formula, symmetry, system, functional, remark, "theoretical energy gap E_g at 0% elongation (top of the filled states to bottom of the empty states, vanishing if the solute adds free electrons or holes) [eV]", "theoretical energy gap E_g at 1% elongation (top of the filled states to bottom of the empty states, vanishing if the solute adds free electrons or holes) [eV]", "theoretical energy gap E_g at 2.5% elongation (top of the filled states to bottom of the empty states, vanishing if the solute adds free electrons or holes) [eV]", "theoretical energy gap E_g at 5% elongation (top of the filled states to bottom of the empty states, vanishing if the solute adds free electrons or holes) [eV]", "theoretical energy gap E_g at 7.5% elongation (top of the filled states to bottom of the empty states, vanishing if the solute adds free electrons or holes) [eV]", "theoretical energy gap E_g at 10% elongation (top of the filled states to bottom of the empty states, vanishing if the solute adds free electrons or holes) [eV]"
Si, "Fd-3m, #227", "ordered alloy with In substituting for 1 of 16 Si atoms, neutral Si15In cell of symmetry F-43m, in tension along [111], other stresses relaxed", r2SCAN meta-GGA, on a k-mesh that may miss the band edges, 0.00, 0.00, 0.00, 0.00, 0.00, 0.00